Simulation summary

nitronium nitrate (N2O5) (P63/mmc) was studied in G0W0+BSE, where its optical gap (lowest bright exciton) equals 4.594 eV and its BSE refractive index at 589 nm equals 1.566.